Simulation summary

crystal & system & theory & remark & result \\
\hline
Ru(PF$_3$)$_5$(ads) → Ru(PF$_3$)$_4$(ads) + PF$_3$(ads) on I-covered Ru(0001), initial I coverage 2.5 atoms nm⁻² & simulation cell of 1.59 nm² in the surface plane & harmonic transition-state theory on optB88-vdW//rev-vdW-DF2 & the same calculation in rev-vdW-DF2 missed its lab check on clean surfaces' barriers; the layer has a lower arrangement that the search missed; the search may have missed a lower arrangement of the layer; the saddle is mainly another motion than the bond's breaking; may be too fast, as any rise to the separated fragments isn't counted; a reactant or product has no intact minimum; further bonds break past the saddle & log10 of the forward rate coefficient in s⁻¹ at 200 °C 6.3; log10 of the forward rate coefficient in s⁻¹ at 300 °C 7.2; log10 of the forward rate coefficient in s⁻¹ at 400 °C 7.8; log10 of the reactive sticking coefficient at 300 °C, neglecting site blocking by the layer -2.8 \\
the reaction CHCC* → CCC* + H* on Ni(111) & - & harmonic transition-state theory on r²SCAN+rVV10//rev-vdW-DF2 & the same calculation in rev-vdW-DF2 missed its lab check on barriers & log10 of the forward rate coefficient in s⁻¹ at 200 °C 2.6; log10 of the forward rate coefficient in s⁻¹ at 300 °C 4.5; log10 of the forward rate coefficient in s⁻¹ at 400 °C 5.9; 300 °C reverse rate constant per site at unit coverages, log10(k/s⁻¹) 6.9 \\
NH$_3$* + F* → NH$_2$* + HF* step on the (211) surface of Ir & - & harmonic transition-state theory on r²SCAN+rVV10//rev-vdW-DF2 & the same calculation in rev-vdW-DF2 missed its lab check on barriers; a lower minimum lies just before the saddle & log10 of the forward rate constant in site⁻¹ s⁻¹ at 200 °C and unit coverages 3.9; log10 of the forward rate constant in site⁻¹ s⁻¹ at 300 °C and unit coverages 5.5; log10 of the forward rate constant in site⁻¹ s⁻¹ at 400 °C and unit coverages 6.6 \\
the reaction Mo(OH)Cl4* + H* → MoCl4* + H2O* on Mo(110) & - & harmonic transition-state theory on optB88-vdW//rev-vdW-DF2 & the same calculation in rev-vdW-DF2 missed its lab check on barriers; only an estimate, as no saddle converged & log10 of the forward rate constant in site⁻¹ s⁻¹ at 200 °C and unit coverages 5.4; log10 of the forward rate constant in site⁻¹ s⁻¹ at 300 °C and unit coverages 7.0; log10 of the forward rate constant in site⁻¹ s⁻¹ at 400 °C and unit coverages 8.1; 300 °C reverse rate constant per site at unit coverages, log10(k/s⁻¹) 9.8 \\
the reaction Rh(acac)2* → Rh(CH3C(O)CHC(CH2)O)(acac)* + H* on Rh(211) & acac: acetylacetonate & harmonic transition-state theory on rev-vdW-DF2 & this method missed its lab check on barriers & log10 of the forward rate coefficient in s⁻¹ at 200 °C 8.2; log10 of the forward rate coefficient in s⁻¹ at 300 °C 8.6; log10 of the forward rate coefficient in s⁻¹ at 400 °C 8.9; 300 °C reverse rate constant per site at unit coverages, log10(k/s⁻¹) 4.6 \\
elementary step CH$_3$CCH* + * → CH$_3$C* + CH* on Si-terminated TiSi$_2$(111) in the C54 phase & - & harmonic transition-state theory on optB88-vdW//rev-vdW-DF2 & the same calculation in rev-vdW-DF2 missed its lab check on barriers & log10 of the forward rate coefficient in s⁻¹ at 200 °C -0.5; log10 of the forward rate coefficient in s⁻¹ at 300 °C 1.9; log10 of the forward rate coefficient in s⁻¹ at 400 °C 3.5; 300 °C reverse rate constant per site at unit coverages, log10(k/s⁻¹) 5.9; reactive sticking coefficient at 300 °C (log10) 0.0 \\
C–C bond scission (C2* → 2 C*) on the Al–Rh-terminated (110) surface of RhAl & - & harmonic transition-state theory on rev-vdW-DF2 & this method missed its lab check on barriers; only an estimate, as no saddle converged & log10 of the forward rate coefficient in s⁻¹ at 200 °C -16.3; log10 of the forward rate coefficient in s⁻¹ at 300 °C -11.1; log10 of the forward rate coefficient in s⁻¹ at 400 °C -7.5; 300 °C reverse rate constant per site at unit coverages, log10(k/s⁻¹) 5.4 \\
the reaction Ti(N(CH3)2)2* → Ti(N(CH3)2)* + N(CH3)2* on Si/Ti-terminated Ti5Si3(0001) & - & harmonic transition-state theory on optB88-vdW//rev-vdW-DF2 & the same calculation in rev-vdW-DF2 missed its lab check on barriers; the program warned about an electronic state & log10 of the forward rate coefficient in s⁻¹ at 200 °C 5.7; log10 of the forward rate coefficient in s⁻¹ at 300 °C 6.9; log10 of the forward rate coefficient in s⁻¹ at 400 °C 7.8; 300 °C reverse rate constant per site at unit coverages, log10(k/s⁻¹) 8.1 \\